Computed values

At the DFT (r2SCAN) level, an In atom (bonded to 5 O; 3.90 Å from the defect) at an O vacancy holding two H (charge 0; as two H on metals; the missing O was bonded to 2 In and 1 Zn; nearest metals Zn at 2.0 Å, In at 2.2 Å, In at 2.5 Å, Zn at 2.7 Å and In at 3.5 Å) in a-In-Zn-O (cation ratio In:Zn = 5:1) (remark: such values missed their lab check, which had only other elements; a learned potential made the glass; includes a lasting rearrangement of the glass) shows a ¹¹⁵In nuclear quadrupole coupling constant (C_Q) of 214 MHz and an electric-field-gradient (EFG) asymmetry η of 0.87.
According to r²SCAN with semicore states, an In atom (bonded to 6 O at 2.07 to 2.30 Å) in amorphous In-Ga oxide (In:Ga = 2:1) (defect-free, quenched sample 6) (remark: such values missed their lab check, which had only other elements; a learned potential made the glass) has a ¹¹⁵In nuclear quadrupole coupling constant (C_Q) of -253 MHz.